DFT (PBEsol) gives tetragonal ZnRuNbHf (space group I4/mmm, no. 139) a bulk modulus of 172 GPa.
HSEsol gives SrCaAlGa (space group F-43m) a bulk modulus of 36 GPa.
PET-OMat-S (machine-learned potential) predicts that MgSnN2 (space group I41/amd) has a bulk modulus of 146 GPa.
PET-OMat-S (machine-learned potential) predicts that IrNi7 (space group Fm-3m) has a bulk modulus of 209 GPa.
DFT (PBEsol) predicts that orthorhombic Sn3Pt4Ti4Si (space group Pmm2, no. 25) has a bulk modulus of 157 GPa.
DFT (PBEsol) gives monoclinic Pt2RbKCs2C4 (space group Cm, no. 8) a bulk modulus of 39 GPa.
PET-OMAD-S (machine-learned potential) predicts that orthorhombic MgSnPBi (space group I212121, no. 24) has a bulk modulus of 41 GPa.
DFT (PBEsol) predicts that cubic RhTiAs (space group F-43m, no. 216) has a bulk modulus of 173 GPa.
DFT (PBEsol) gives hexagonal CuBaSb (space group P-6m2, no. 187) a bulk modulus of 51 GPa.
HSE06 hybrid DFT gives orthorhombic AlZn2YSi (space group Imm2, no. 44) a bulk modulus of 87 GPa.
MACE-MPA-0 (machine-learned potential) predicts that VPd (space group Pmma) has a bulk modulus of 154 GPa.
HSE06 hybrid DFT predicts that hexagonal BiIn2Ni3 (space group P-6m2, no. 187) has a bulk modulus of 110 GPa.